DFT results

Q: What does DFT-r2SCAN give for the (111) surface of YThB5 in C2/c?
A: The surface energy is 1.6 J/m².

Task: estimate the DFT-r2SCAN result for the (100) surface of CuMn3N4 in I4/mmm.
Answer: surface energy 1.0 J/m²

Task: estimate the r²SCAN+U result for the (001) surface of BaV4O11 in Cmc21 (remark: may be polar).
Answer: surface energy 0.3 J/m²

Q: What does DFT-r2SCAN give for the (011) facet of monoclinic TaTiYO$_{6}$ in P2$_{1}$/c, no. 14?
A: The surface energy is 1.2 J/m².

Task: estimate the r²SCAN+rVV10 result for the (310) facet of orthorhombic Zn$_{2}$La$_{5}$O$_{2}$ in Ima2, no. 46.
Answer: surface energy 1.0 J/m²

Task: estimate the DFT-r2SCAN result for the (21$\bar{3}$1) facet of rhombohedral GaSiPN$_{4}$ in R$\bar{3}$, no. 148.
Answer: surface energy 2.2 J/m²

Q: What does DFT-r2SCAN give for the (001) facet of monoclinic NiMgLi$_{3}$O$_{2}$F$_{3}$ in P2/m, no. 10?
A: The surface energy is 0.6 J/m².

Q: What does DFT-r2SCAN give for the (102) facet of monoclinic Sn$_{2}$TiCd$_{9}$Na$_{6}$O$_{18}$ in C2, no. 5?
A: The surface energy is 0.7 J/m².

Task: estimate the DFT-r2SCAN result for the (100) facet of monoclinic Ga$_{4}$Zn$_{9}$Te$_{11}$ in Pm, no. 6.
Answer: surface energy 0.3 J/m²

Q: What does DFT-PBEsol give for the (100) surface of Mg2NiCuGeP in Pmm2 (no spin)?
A: The surface energy is 1.1 J/m².

Task: estimate the r²SCAN+rVV10 result for the (02$\bar{2}$1) facet of rhombohedral Nb$_{3}$TiTe$_{3}$I$_{5}$ in R3m, no. 160 (remark: may be polar).
Answer: surface energy 0.4 J/m²

Task: estimate the DFT-r2SCAN result for the (010) facet of orthorhombic SnBrF in Pnma, no. 62.
Answer: surface energy 0.1 J/m²

Q: What does DFT-r2SCAN give for the (131) facet of orthorhombic LaThGe$_{2}$MoN$_{7}$ in Cmm2, no. 35 (remark: may be polar)?
A: The surface energy is 1.3 J/m².

Q: What does r²SCAN+rVV10 give for the (102) facet of monoclinic IrTe$_{3}$ in P2$_{1}$/c, no. 14?
A: The surface energy is 0.6 J/m².

Task: estimate the r²SCAN+rVV10 result for the (11$\bar{1}$) facet of monoclinic SnCdAgCs$_{4}$Sb in Cm, no. 8 (remark: may be polar).
Answer: surface energy 0.4 J/m²

Task: estimate the r²SCAN+rVV10 result for the (110) facet of tetragonal SnCdRbCsTe$_{4}$ in P$\bar{4}$2c, no. 112 (remark: may be polar).
Answer: surface energy 0.7 J/m²

Q: What does DFT-r2SCAN give for the (10$\bar{1}$2) facet of hexagonal Nb$_{3}$NaO$_{5}$F$_{6}$ in P6$_{3}$22, no. 182?
A: The surface energy is 0.4 J/m².

Task: estimate the DFT-r2SCAN result for the (112) facet of tetragonal AlCs$_{8}$O$_{4}$ in I$\bar{4}$2m, no. 121 (remark: perhaps lowered by a distortion).
Answer: surface energy 0.0 J/m²

Q: What does r²SCAN+rVV10 give for the (001) facet of orthorhombic ZnBa$_{2}$Se$_{3}$ in Pnma, no. 62?
A: The surface energy is 0.6 J/m².

Q: What does r²SCAN+rVV10 give for the (0001) surface of TlScSe2 in R-3m (another cut) (remark: may be polar)?
A: The surface energy is 0.8 J/m².

Q: What does DFT-r2SCAN give for the (100) surface of AgGaSi2As4 in I-4 (remark: may be polar)?
A: The surface energy is 0.8 J/m².

Q: What does DFT-r2SCAN give for the (331) facet of cubic Ti$_{2}$In$_{2}$O$_{7}$ in Fd$\bar{3}$m, no. 227 (remark: perhaps lowered by a distortion)?
A: The surface energy is 1.0 J/m².

Q: What does r²SCAN+rVV10 give for the (110) facet of monoclinic SnCaTe$_{2}$ in C2/c, no. 15?
A: The surface energy is 0.4 J/m².

Task: estimate the DFT-r2SCAN result for the (011) facet of orthorhombic Sc$_{8}$O$_{7}$N in Pmmm, no. 47.
Answer: surface energy 1.3 J/m²